Computed values

- RhNi2Co3 [P-62m], double counting: fixed, kelvin: 600: PBEsol+DMFT at 600 K with a fixed double counting, paramagnetic paramagnet's gap by DMFT 0.0 eV, mass enhancement by DMFT 2.2, electronic heat capacity coefficient γ by DMFT, per formula unit 114.5 mJ/(mol K²), paramagnet's largest lasting local moment along one axis by DMFT 1.0 μB, largest instantaneous local moment along one axis by DMFT 1.69 μB
- TiMn2 [P63/mmc], double counting: fixed, kelvin: 600: PBEsol+DMFT at 600 K with a fixed double counting, paramagnetic paramagnet's gap by DMFT 0.0 eV, mass enhancement by DMFT 2.0, electronic heat capacity coefficient γ by DMFT, per formula unit 25.8 mJ/(mol K²), paramagnet's largest lasting local moment along one axis by DMFT 1.0 μB, largest instantaneous local moment along one axis by DMFT 2.33 μB